Computed values

amorphous-phase InGaZnO4, O atom (bonded to 2 In and 1 Ga at 1.79 to 2.18 Å), undefected host, quenched structure no. 7; r²SCAN (remark: such values missed their lab check; a learned potential made the glass); ¹⁷O QCC (C_Q): 3.60 MHz; quadrupole asymmetry parameter η: 0.61